When In substituting for Al in Mg4Pt5Al [P4/mmm] (1 in 4) is calculated with DFT (r2SCAN), the electronic density of states near the Fermi level (within about 0.4 eV) is 0.233 states/eV per atom.
When Y₂Ni₂Si [C2/m, #12] is calculated with MS-B86bl, the electronic density of states near the Fermi level (within about 0.4 eV) is 0.671 states/eV per atom.
When a Se-for-O substitution (Se_O) (next to 4 Sr) in Sr₂Ru₂O₇ [I4₁/amd, #141] (substituted fraction x = 1/28) is calculated with DFT (PBEsol) (remark: doubtful), the electronic density of states near the Fermi level (within about 0.4 eV) is 0.524 states/eV per atom, the spin polarization near the Fermi level is -0.15 %, the net spin magnetic moment per cell is 1.382 Bohr magnetons and the largest on-site spin moment is 0.849 Bohr magnetons.
When a neutral Ga vacancy in CaAg3Ga2 [P6/mmm] (36-atom cell) is calculated with N12, the electronic density of states near the Fermi level (within about 0.4 eV) is 0.393 states/eV per atom.
When Mg₃Ga₂Al [Ibam, #72] is calculated with DFT-LDA, the electronic density of states near the Fermi level (within about 0.4 eV) is 0.325 states/eV per atom.
We ran DFT (r2SCAN) on Ni substituting for Fe in L10 FePt [P4/mmm] (1 in 16) and found that its electronic density of states near the Fermi level (within about 0.4 eV) is 0.597 states/eV per atom, its spin polarization near the Fermi level is -54.05 %, its net spin magnetic moment per cell is 54.85 Bohr magnetons and its largest on-site spin moment is 3.352 Bohr magnetons.
We ran r2SCAN-L on CoIn3 [P42/mnm] (remark: doubtful: the average over energy may be far from the value at the Fermi level itself, and can even change the other way) and found that its electronic density of states near the Fermi level (within about 0.4 eV) is 0.439 states/eV per atom.
When a Mo-for-Pd substitution (Mo_Pd) in MoSi2-type Ti₂Pd (substituted fraction x = 1/9) is calculated with DFT (PBEsol), the electronic density of states near the Fermi level (within about 0.4 eV) is 0.819 states/eV per atom.